DFT results

At the PBEsol level, BeCdGeTe4 (I-4) shows a calculated band gap Eg of 0.15 eV. According to PBEsol, ordered CdS0.25Se0.25Te0.5 (P-42m) has a calculated lowest direct band-gap energy E_dir of 0.421 eV. At the PBEsol level, RbSnAs (R3m) (remark: without LO-TO splitting) shows a highest optical phonon frequency at Γ of 211 cm⁻¹. At the r2SCAN+SOC level, Ta4Nb4MnFe (Cmmm) (+0.8% uniaxial strain along [010]) (remark: doubtful) shows a strain energy of 0.950 meV per atom. At the revTPSS level, RhCu3 (Pmm2) (remark: doubtful: it includes the strain energy of another functional's geometry) shows an enthalpy of formation of 0.07 eV atom⁻¹. According to HSE06, Mg2ZnC3N6 (C2/m) (remark: doubtful: it includes the strain energy of another functional's geometry) has an excess enthalpy over a mechanical mixture of R-3m MgCN2 and R-3m ZnCN2 of 0.415 meV per atom. According to PBEsol, NaLiSrBr4 (Cm) has a compression modulus of 12 GPa. At the LDA level, HfV2C (Cmmm) (in the HfTi2C lattice) shows a calculated band gap Eg of 0.00 eV. At the MACE-MPA-0 (machine-learned potential) level, Cs4GaI5 (I4) shows a volume per atom of 56.2 Å³ per atom. At the PET-OMAD-S (machine-learned potential) level, BaInP (P3m1) (remark: without LO-TO splitting) shows a highest optical phonon frequency at Γ of 222 cm⁻¹. At the HSE06 level, Mo2Si3C5 (R3m) (+1% (0001) biaxial strain) shows an average DOS within approximately ±0.2 eV of the Fermi level of 0.255 states/eV per atom, a strain energy of 3.118 meV per atom and a mean in-plane stress σ∥ (positive = tensile) of 4.537 GPa. According to r2SCAN, IrCuAl2 (P-6m2) (on the lattice of NiCuAl2) (remark: without LO-TO splitting) has a highest optical phonon frequency at Γ of 401 cm⁻¹. At the QSGW level, ordered MgSe0.5Te0.5 (P3m1) (-1.5% (0001) biaxial strain) shows a calculated band gap Eg of 3.66 eV. According to TM, La3ZnCdSn2 (Imm2) has an enthalpy of formation of -0.65 eV atom⁻¹. According to rVV10, SbPS (P1) has a calculated band gap Eg of 0.79 eV. According to PBEsol, Cd6S2SeTe3 (P3m1) has a wavenumber of the lowest-lying optical phonon at the Brillouin zone centre (negative if imaginary) of 18.70 cm⁻¹, a direction-averaged lattice contribution to the thermal conductivity at 300 K of 3.155 W m-1 K-1, a phonon thermal conductivity perpendicular to the c-axis at 300 K of 3.378 W m-1 K-1 and a Tr(κL)/3 at 300 K with zero isotopic mass variance of 3.192 W m-1 K-1.